Computed values

When a Ga atom (bonded to 4 O; 3.24 Å from the defect) at an O vacancy holding two H (charge 0; as two H on metals; the missing O was bonded to 1 In, 1 Ga and 1 Zn; nearest metals Ga at 1.7 Å, Zn at 1.8 Å, In at 2.7 Å, Zn at 2.8 Å and In at 3.5 Å) in InGaZnO4 in a low-density amorphous state at 5.24 g/cm³ is calculated with r2SCAN meta-GGA (remark: not checked against measurements; a learned potential made the glass; with the core hole its sign may differ), the Ga 1s XPS binding energy shift (initial-state approximation) referenced to the mean of all Ga sites in the defect-free film is -0.02 eV and the initial-state gallium 1s core-electron binding energy minus that of the same atom without the defect is -0.01 eV.